Simulation summary

DFT (r2SCAN) predicts that SrRhGe3 (space group I4mm) has an energy of formation of -0.60 eV per atom. OFR2 predicts that Hf2Ge (space group I4/mcm, no. 140) (-0.5% uniaxial strain along [110]) has a volume of 18.7 Å³ per atom. MACE-MPA-0 (machine-learned potential) predicts that KAlGe (space group P-6m2, no. 187) has a bulk modulus of 32 GPa. evGW0@r2SCAN predicts that LiAgF2 (space group P63/mmc, no. 194) has a calculated band gap of 4.41 eV.